First-principles data

r²SCAN+rVV10 run on LaF3(0001), ligand transfer F* + AlCl3 → Cl* + AlFCl2, which hands Cl to a top La atom (originally bonded to 9 F), 1.33 nm² cell finished: r(Cl–La) for the newly formed bond, product = 3.09 angstrom